Simulation summary

We ran DFT-r2SCAN on the Cs-Sr-Bi compound CsSrBi in No. 129 and found that its D_calc is 4.70 g/cc, its energy relative to the most stable decomposition products is -71 meV atom⁻¹ and its energy of cohesion is 2.50 eV atom⁻¹.

When Ga6N5O in No. 160 is calculated with DFT-r2SCAN, the formation energy from the elements is -0.81 eV atom⁻¹.